{"formula": "(111)-oriented bixbyite In2O3 with a bare surface", "case": "surface O atom (bonded to O and 2 In; 1.2 Å below the adsorbate-free surface's top heavy atom) beside reacted F2 (split into 2 × F (on In)), adsorbed at a surface density of 0.56 × 10¹⁴ per cm²", "xc": "PBEsol ΔSCF on r2SCAN+rVV10 geometries", "remark": "its lab check passed, but had no case like this; other products may be lower; less sure, as electrons probably drifted into a level that the hole pulls down", "O 1s BE (vs. E_vac of the adsorbate-free surface, one-point calibration to experiment) [eV]": 537.52, "oxygen 1s core-electron binding energy shift (ΔCEBE) from the same level in the substrate [eV]": 2.42}
{"formula": "(111)-oriented bixbyite Y2O3 with a bare surface", "case": "surface O atom (bonded to H and 3 Y; 0.2 Å above the adsorbate-free surface's top heavy atom) beside reacted acetylacetone (enol) (split into C5H7O2 (on Y) and H (on O)), adsorbed at a surface density of 0.52 × 10¹⁴ per cm²", "xc": "PBEsol ΔSCF on r2SCAN+rVV10 geometries", "remark": "its lab check passed, but had no case like this; other products may be lower", "O 1s BE (vs. E_vac of the adsorbate-free surface, one-point calibration to experiment) [eV]": 536.55, "oxygen 1s core-electron binding energy shift (ΔCEBE) from the same level in the substrate [eV]": 2.50}
{"formula": "adsorbate-free (100) surface of Si0.5Ge0.5 with p(2×2)-ordered tilted dimers", "case": "O atom (in O3Ru; bonded to Ru, and to Si and Ge of the surface; one of 2 alike) of reacted RuO4 (split into ORu (on Ge and Si), 2 × O (on Ge and Si) and O (on Si)), adsorbed at a surface density of 0.82 × 10¹⁴ per cm²", "xc": "HSE06 ΔSCF on r2SCAN+rVV10 geometries", "remark": "its lab check passed, but had no case like this; one random arrangement of the alloy; other products may be lower", "O 1s BE (vs. E_vac of the adsorbate-free surface, one-point calibration to experiment) [eV]": 535.23}
{"formula": "bare Mo(110)", "case": "O atom (bonded to C and Ti, and to Mo of the surface; one of 4 alike) of intact adsorbed Ti(OMe)4, coverage 0.89 per nm²", "xc": "PBEsol ΔSCF on r2SCAN+rVV10 geometries", "remark": "its lab check passed, but had no case like this", "E_B(O 1s) (E_F = 0, calibrated to one experimental line) [eV]": 531.67}